Relaxed structures from a DFT study of Sn on In's site next to a vacancy of P in InP (F-43m)

They can include metastable forms, forms that only their symmetry keeps from distorting, and reference structures, such as a clean host or a free molecule. Many lattices were held, and may come from another functional. Learned potentials proposed many of the starting structures, and made any amorphous part.

A supercell with the defect (107 In, 107 P and 1 Sn atoms), relaxed in r2SCAN:
215
Lattice="0 0 17.7201 0 17.7203 0 -17.7203 0 0" pbc="T T T"
In -0.004 0.003 0.003
In -14.791 2.979 0.003
In -8.842 2.97 0.007
In -2.947 2.974 0.012
In -11.81 5.901 -0.001
In -5.865 5.956 0.014
In -0.023 5.997 0.037
In -8.856 8.864 0.005
In -11.805 11.813 0.002
In -14.754 14.767 0.004
In -2.999 14.778 0.024
In -14.755 8.818 0.063
In -2.935 9.308 0.352
P -16.25 1.48 1.478
P -10.326 1.478 1.473
P -4.427 1.486 1.475
P -13.277 4.416 1.477
P -7.358 4.456 1.477
P -1.475 4.456 1.484
P -10.333 7.377 1.476
P -4.385 7.455 1.479
P -13.267 10.329 1.485
P -7.371 10.336 1.471
P -16.223 13.274 1.529
P -10.335 13.293 1.477
P -4.461 13.279 1.46
P -13.291 16.245 1.486
P -7.383 16.247 1.468
P -1.482 16.24 1.472
P -16.23 7.384 1.579
In -2.932 11.463 2.505
Sn -0.102 9.098 2.714
In -8.853 11.803 2.943
In -5.91 14.762 2.946
In -8.847 0.003 2.952
In -2.959 0.002 2.95
In -11.813 2.934 2.958
In -5.888 2.975 2.958
In -0.008 2.965 2.951
In -14.731 5.872 2.99
In -8.866 5.893 2.959
In -2.924 5.969 2.961
In -11.796 8.848 2.969
In -5.924 8.832 2.978
In -14.752 11.75 2.998
In -0.07 14.72 2.968
In -11.809 14.762 2.958
In -14.794 17.706 2.957
P -1.565 13.061 4.207
P -13.303 1.458 4.429
P -7.36 1.477 4.426
P -1.476 1.475 4.425
P -16.235 4.409 4.442
P -10.334 4.407 4.437
P -4.402 4.461 4.423
P -7.409 7.368 4.448
P -1.363 7.463 4.352
P -16.233 10.239 4.426
P -10.331 10.339 4.437
P -4.383 10.33 4.356
P -13.294 13.284 4.431
P -7.38 13.281 4.424
P -16.278 16.208 4.415
P -10.329 16.243 4.428
P -4.417 16.22 4.418
P -13.257 7.361 4.45
In -2.922 8.854 5.85
In -0.021 11.782 5.819
In -2.932 14.633 5.776
In -14.771 2.931 5.921
In -8.845 2.94 5.911
In -2.941 2.966 5.9
In -17.702 5.933 5.878
In -11.79 5.888 5.931
In -5.901 5.906 5.909
In -14.737 8.823 5.931
In -8.869 8.858 5.923
In -11.812 11.813 5.911
In -5.864 11.793 5.853
In -14.785 14.754 5.902
In -8.854 14.758 5.901
In -11.817 17.711 5.904
In -5.886 17.709 5.9
In -0.014 17.701 5.901
P -16.28 13.259 7.338
P -1.508 16.172 7.309
P -16.261 1.457 7.389
P -10.339 1.471 7.383
P -4.417 1.479 7.372
P -13.292 4.416 7.392
P -7.373 4.424 7.388
P -1.462 4.451 7.365
P -16.235 7.371 7.401
P -10.333 7.378 7.411
P -4.403 7.392 7.354
P -13.281 10.333 7.393
P -7.36 10.341 7.36
P -1.466 10.327 7.359
P -10.334 13.29 7.384
P -4.415 13.27 7.355
P -13.303 16.233 7.375
P -7.378 16.243 7.377
In -2.946 5.913 8.849
In -5.888 8.86 8.839
In -14.79 11.807 8.837
In -8.842 11.813 8.847
In -2.942 11.796 8.839
In -5.885 14.761 8.835
In -0.014 14.753 8.827
In -2.94 17.695 8.82
In -8.858 -0.001 8.859
In -11.812 2.948 8.87
In -5.891 2.951 8.862
In -0.007 2.961 8.857
In -14.767 5.891 8.875
In -8.844 5.9 8.874
In -11.819 8.855 8.882
In -0.003 8.857 8.856
In -11.822 14.762 8.854
In -14.773 17.709 8.862
P -13.303 1.475 10.339
P -7.383 1.482 10.335
P -1.492 1.481 10.331
P -10.337 4.431 10.346
P -4.419 4.439 10.336
P -7.361 7.388 10.335
P -1.478 7.386 10.341
P -16.25 10.336 10.338
P -10.327 10.34 10.334
P -4.426 10.339 10.329
P -13.314 13.286 10.322
P -7.374 13.299 10.323
P -1.479 13.283 10.325
P -16.266 16.232 10.326
P -10.347 16.246 10.331
P -4.424 16.247 10.32
P -16.257 4.428 10.356
P -13.305 7.381 10.358
In -11.822 0.004 11.814
In -5.897 0.007 11.803
In -0.005 0.011 11.808
In -14.774 2.952 11.825
In -8.857 2.959 11.821
In -2.941 2.989 11.838
In -11.813 5.909 11.824
In -5.89 5.914 11.823
In -0.012 5.912 11.836
In -14.793 8.856 11.832
In -8.849 8.862 11.81
In -2.958 8.866 11.816
In -11.824 11.814 11.796
In -5.905 11.819 11.803
In -0.009 11.812 11.812
In -14.781 14.766 11.806
In -8.86 14.773 11.799
In -2.955 14.765 11.798
P -16.264 1.489 13.305
P -10.346 1.484 13.289
P -4.425 1.49 13.287
P -13.301 4.437 13.301
P -7.376 4.438 13.291
P -16.277 7.398 13.328
P -10.33 7.388 13.292
P -4.418 7.393 13.312
P -13.293 10.331 13.291
P -7.381 10.346 13.284
P -1.483 10.343 13.298
P -16.249 13.282 13.298
P -10.355 13.299 13.269
P -4.437 13.305 13.281
P -13.307 16.245 13.286
P -1.486 16.246 13.284
P -7.389 16.259 13.274
P -1.508 4.503 13.361
In -8.881 11.816 14.74
In -14.779 0.004 14.767
In -8.858 0.015 14.762
In -2.956 0.01 14.766
In -11.821 2.956 14.772
In -5.892 2.973 14.771
In -0.016 2.986 14.781
In -14.787 5.907 14.78
In -8.855 5.91 14.772
In -0.071 8.842 14.814
In -11.816 8.854 14.773
In -5.909 8.868 14.771
In -14.761 11.81 14.767
In -3.002 11.79 14.756
In -11.819 14.776 14.76
In -5.923 14.779 14.754
In -0.007 14.774 14.755
In -2.933 6.038 14.902
P -13.315 1.492 16.246
P -7.377 1.491 16.24
P -1.48 1.484 16.249
P -10.332 4.427 16.243
P -7.38 7.387 16.248
P -10.337 10.336 16.239
P -13.289 13.287 16.244
P -7.436 13.322 16.211
P -1.527 13.293 16.239
P -10.354 16.266 16.235
P -4.438 16.251 16.23
P -16.285 4.477 16.276
P -4.419 4.455 16.257
P -13.298 7.379 16.251
P -16.23 10.286 16.262
P -4.46 10.352 16.253
P -16.249 16.232 16.251
P -1.567 7.605 16.475
In -17.562 11.973 17.566
In -11.828 0.019 17.718
In -5.905 0.01 17.716
In -5.954 11.857 17.674
In -8.883 14.79 17.716
